a free-standing (011) film of 5 cation layers cut from monoclinic (P21/c) HfO2, bare | r2SCAN+rVV10 (remark: not checked against measurements; the k-mesh can miss a band edge) | electron affinity from the bulk band edge for the surface with the higher vacuum level 2.46 eV | electron affinity measured from the bulk E$_C$ to the lower of the two surface vacuum levels 1.87 eV
freestanding ZrO$_2$ membrane with (010) faces and 6 cation layers, derived from the monoclinic P21/c polymorph, added O coverage of 1 per 27 Å² on each face, bound as peroxide | one-shot HSE06 on r2SCAN+rVV10 orbitals and geometries (remark: not checked against measurements; the k-mesh can miss a band edge) | E$_{vac}$ − E$_{CBM}$(bulk) averaged over both faces 3.51 eV